Simulation summary

crystal  symmetry  method  resistivity ρ at 300 K [μΩ cm]
hexagonal Mg₃Rh₂PtIn₃  P6̄2m  GGA-PBEsol  18